Simulation summary

Calculations on a B$_{4}$Mn$_{3}$W$_{3}$(113) slab in Amm2 with r2SCAN yield a surface energy of 3.0 J/m2.
Calculations on CNS$_{2}$Sc$_{4}$ in P2/m with r2SCAN+rVV10 yield a magnetic moment of 0.0 μB/atom.
With the study of a defect (r2SCAN+rVV10, against HSE06's band edges), we obtain for the point defect Sr$_{\mathrm{Bi}}$ in As$_{2}$Bi$_{4}$Se$_{3}$ in P$\bar{3}$m1 a defect's formation energy in mid-gap, under the growth that favours it of 1.04 eV and a defect's formation energy in mid-gap on its cheapest site, under the growth that favours it of 1.04 eV.
Calculations on Ba$_{3}$O$_{9}$Sc$_{4}$ in R$\bar{3}$m (site: Ba2) with a calculation of Ce³⁺'s light (r2SCAN+U ΔSCF and a learned potential's force constants) yield a width of each of Ce³⁺'s two emission bands at 300 K of 325 meV.
Calculations on LaO$_{3}$Tm in Pnma with r2SCAN yield a static dielectric constant of 31.
With r2SCAN, we obtain for As$_{4}$BaCsFe$_{4}$ in Cmmm a largest atomic moment of 2.94 μB, a magnetisation of 0.00 T, a size of the spin polarisation at Fermi level of 0.00 % and a lead of parallel spins over the best other order of -265 meV per magnetic atom.
With r2SCAN+rVV10, we obtain for CoCd4In7Sn4As16 in I-4 a volume of 27 Å³/atom.
Calculations on CaPd3Ga2 in P6/mmm with r2SCAN yield a bulk modulus of 117 GPa.
Calculations on YZr2N3 in I4/mmm with RPBE yield an adsorption energy of CO by RPBE of -0.721 eV.
With PBEsol, we obtain for C$_{3}$Mo$_{2}$Zr$_{2}$ in C2/m a shear modulus of 114 GPa and a Young's modulus of 291 GPa.
With r2SCAN, we obtain for the neutral point defect V$_{\mathrm{O}}$ in GaIn$_{3}$O$_{6}$ in R$\bar{3}$ a change of the net moment by a vacancy of 0.00 μB.
With r2SCAN, we obtain for CaGa$_{2}$ in P6$_{3}$/mmc a magnetic moment of 0.0 μB/atom.
Calculations on CdC$_{2}$N$_{4}$H$_{8}$S$_{2}$Br$_{2}$ in Pnma with r2SCAN+rVV10 yield a formation energy of -0.4 eV/atom.
Calculations on N$_{6}$YZr$_{4}$ in Cmcm with r2SCAN yield a density of 6.36 g/cm³, an energy above competing phases of -22 meV/atom, a cohesive energy of 6.97 eV/atom and a states at Fermi level of 0.11 per eV per atom.
Calculations on Ag$_{2}$CsIn in Pmmn with r2SCAN yield a shear modulus of 8 GPa and a Young's modulus of 22 GPa.
With r2SCAN+rVV10, we obtain for Bi$_{5}$TeY$_{6}$ in C2/m a bulk modulus of 62 GPa.